{"formula": "monoclinic La₆C₂NCl₃", "sg": "C2/m", "xc": "r²SCAN", "N 2p orbital occupancy per atom": 3.9, "centroid of the occupied N 2p PDOS (E_F = 0) [eV]": -3.11, "Cl 3p orbital occupancy per atom": 5.3, "centroid of the occupied Cl 3p PDOS (E_F = 0) [eV]": -6.53}
{"formula": "orthorhombic La₄InGe₃", "sg": "Pmm2", "xc": "r²SCAN", "La 5d orbital occupancy per atom": 2.1, "centroid of the occupied La 5d PDOS (E_F = 0) [eV]": -1.68, "La 4f orbital occupancy per atom": 0.1, "centroid of the occupied La 4f PDOS (E_F = 0) [eV]": -1.42, "In 5s orbital occupancy per atom": 1.1, "centroid of the occupied In 5s PDOS (E_F = 0) [eV]": -5.38}
{"formula": "K4Y3ScTe8", "sg": "R-3m", "xc": "r²SCAN+rVV10", "K 3p orbital occupancy per atom": 6.0, "centre of gravity of the occupied K 3p states with respect to the top of the valence band [eV]": -13.88, "Y 4d orbital occupancy per atom": 1.8, "Sc 3d orbital occupancy per atom": 1.6, "centre of gravity of the occupied Sc 3d states with respect to the top of the valence band [eV]": -1.89, "Te 5s orbital occupancy per atom": 1.7}
{"formula": "La2Ag4Ga3Sn", "sg": "P-4m2", "xc": "r²SCAN", "La 5d orbital occupancy per atom": 2.1, "centroid of the occupied La 5d PDOS (E_F = 0) [eV]": -2.04, "La 4f orbital occupancy per atom": 0.1, "centroid of the occupied La 4f PDOS (E_F = 0) [eV]": -1.56, "Ag 4d orbital occupancy per atom": 9.7, "centroid of the occupied Ag 4d PDOS (E_F = 0) [eV]": -5.26}
{"formula": "monoclinic MgNi₃Al₉", "sg": "C2/m", "xc": "r²SCAN", "Ni 3d orbital occupancy per atom": 8.9, "centroid of the occupied Ni 3d PDOS (E_F = 0) [eV]": -2.61, "Al 3p orbital occupancy per atom": 2.4, "centroid of the occupied Al 3p PDOS (E_F = 0) [eV]": -4.38}
{"formula": "orthorhombic Pr₂Co₂SiC", "sg": "Immm", "xc": "r²SCAN", "C 2p orbital occupancy per atom": 3.2, "centroid of the occupied C 2p PDOS (E_F = 0) [eV]": -3.68}
{"formula": "orthorhombic Y₂Nb₃Ge₄", "sg": "Pnma", "xc": "r²SCAN", "Y 4d orbital occupancy per atom": 2.2, "centroid of the occupied Y 4d PDOS (E_F = 0) [eV]": -2.36, "Nb 4d orbital occupancy per atom": 4.3, "centroid of the occupied Nb 4d PDOS (E_F = 0) [eV]": -2.01, "Ge 4s orbital occupancy per atom": 1.3, "centroid of the occupied Ge 4s PDOS (E_F = 0) [eV]": -8.96}
{"formula": "monoclinic C₆H₈CuIN₂", "sg": "P2₁/c", "xc": "r²SCAN+rVV10", "C 2p orbital occupancy per atom": 2.6, "centre of gravity of the occupied C 2p states with respect to the top of the valence band [eV]": -6.59, "I 5p orbital occupancy per atom": 5.5, "centre of gravity of the occupied I 5p states with respect to the top of the valence band [eV]": -3.10}
{"formula": "monoclinic TlBr₂F", "sg": "C2/m", "xc": "r²SCAN+rVV10", "F 2p orbital occupancy per atom": 5.6, "centre of gravity of the occupied F 2p states with respect to the top of the valence band [eV]": -2.68}
{"formula": "CaZn2N2", "sg": "P-3m1", "xc": "r²SCAN", "Zn 3d orbital occupancy per atom": 10, "centre of gravity of the occupied Zn 3d states with respect to the top of the valence band [eV]": -6.48, "N 2p orbital occupancy per atom": 4.8, "centre of gravity of the occupied N 2p states with respect to the top of the valence band [eV]": -2.67}
{"formula": "monoclinic CaPd₃Si₂", "sg": "C2/m", "xc": "r²SCAN", "Pd 4d orbital occupancy per atom": 9.3, "centroid of the occupied Pd 4d PDOS (E_F = 0) [eV]": -3.76, "Si 3p orbital occupancy per atom": 3.0, "centroid of the occupied Si 3p PDOS (E_F = 0) [eV]": -3.45}
{"formula": "La2Pd5Zn12", "sg": "R-3m", "xc": "r²SCAN", "La 5d orbital occupancy per atom": 2.8, "centroid of the occupied La 5d PDOS (E_F = 0) [eV]": -2.23, "La 4f orbital occupancy per atom": 0.2, "centroid of the occupied La 4f PDOS (E_F = 0) [eV]": -1.79, "Pd 4d orbital occupancy per atom": 9.5, "centroid of the occupied Pd 4d PDOS (E_F = 0) [eV]": -3.22}